DFT results

| formula | symmetry | case | theory | B–Si separation averaged over 4 neighbours of the defect's boron atom (64-site supercell, single-k-point sampling) [angstrom] |
|---|---|---|---|---|
| zinc-blende SiGe | F-43m | B on Ge's site, an ordered alloy, charge -1, Td symmetry | PBEsol at r2SCAN's lattice | 2.090 |